PBEsol gives francium copper silver arsenide (Fr3CuAg2As2) [C2/m] (remark: doubtful) a static dielectric constant of 14.

LDA gives K2ZrF4Br2 [I4/mmm] (remark: without LO-TO splitting) a highest zone-center phonon frequency of 576 cm-1.

MACE-MPA-0+D3(BJ) (machine-learned potential) predicts that Hf2ZrSnS8 [P1] (at 1 GPa) has a volume of 21 Å³/atom.

r2SCAN+D3(BJ) gives ZnS2C2Se6F6 [R-3] a density of 3.704 g/cm³, a mean distance to the nearest neighbour of 1.902 Å, a lattice constant a of 6.030 Å, a lattice constant c of 31.67 Å and a mean distance from the Se site to its first shell of neighbours of 2.527 Å.

PBEsol predicts that potassium gold titanium selenide (K2Au2TiSe4) [C222] (keeping the K2Ag2TiSe4 lattice) has an onset of strong absorption (10 per μm) of 1.754 eV, a reflectance at 589 nm of 34.28 %, a refractive index at 589 nm of 3.487, an extinction coefficient at 589 nm of 1.044, a refractive index at 193 nm of 1.961 and an extinction coefficient at 193 nm of 1.482.

TASK predicts that ScLuH4F2 [I4/mmm] (keeping the LuAlH4F2 lattice) has a calculated band gap of 3.6 eV.

r2SCAN+rVV10 predicts that vanadium rhenium selenide (VReSe4) [Cm] (at 4 gigapascals) has a density of states within about 0.2 eV of the Fermi level of 0.333 states/eV per atom.

LDA gives Hg3AsCl3 [Pm] a mean electron effective mass of 0.09 m_e.